compound  functional  remark  reaction enthalpy at 298 K [eV]
reaction W((CH3)3CN)2(N(CH3)2)2(g) + 2 SiCl4(g) + 5 H2(g) → WSi2(s) + 2 CH3C(CH2)CH3(g) + 2 CH3NCH2(g) + 8 HCl(g) + 2 NH3(g)  ωB97M-V with measured sublimation enthalpies and rev-vdW-DF2's formation energy of the solid  this method missed its lab check  6.81